Task: estimate the HSE06 (relaxed in HSE06) result for F_i in low-density a-InGaZnO4 (ρ = 5.24 g/cm³) (site where it relaxes to a fluoride ion in charge state -1, F coordinated to two Zn atoms at 1.96 and 2.01 Å, EF at the CBM, relative to ½F2) (remark: a learned potential made the glass; not checked against measurements; one site in one model).
Answer: defect formation energy, q = -1 -3.60 eV

Q: What does r²SCAN give for an N vacancy near the interface of SiO2 on the polar faces of Al0.25Ga0.75N (3.9 Å into the Al0.25Ga0.75N from interface 1, the metal face, (0001), of Al0.25Ga0.75N against SiO2, at a site bonded to 2 Al + 2 Ga, Fermi level at the VBM of Al0.25Ga0.75N, against N2 molecules) (remark: one site in one model; not checked against measurements)?
A: The formation energy (q = -1) is 7.84 eV.

Task: estimate the r2SCAN+rVV10//rev-vdW-DF2 result for hfac adsorbed on Al/Cu-terminated η2-CuAl(001) (axes b < c < a) (hfac: hexafluoroacetylacetonate) (remark: the same calculation in rev-vdW-DF2 missed its lab check; some starts fell apart, so it may be short-lived).
Answer: reaction energy of formation from gaseous H2O, CH4, HF and H2 7.36 eV

Task: estimate the HSE06 result for hydrogen interstitial defect in a-In-Hf-O, In/Hf = 5/1 (mean over sites, EF = Ec, versus ½H2) (remark: a learned potential made the glass; not checked against measurements; some of its traps are shallow in r2SCAN, and may ionise in a larger cell).
Answer: defect formation energy, q = -1 0.65 eV